DFT results

PBEsol+D3(BJ) predicts that GaAlO3 in R3c, No. 161 (remark: doubtful: it includes the strain energy of another functional's geometry) has a formation energy referenced to the R-3c phases of Al2O3 and Ga2O3 of 4.000 meV atom⁻¹.